Simulation summary

* Bi2PbTe3Se in Pm: rev-vdW-DF2 ΔE_mix vs. R-3m PbBi2Te4 and R-3m PbBi2Se4 7.717 meV atom⁻¹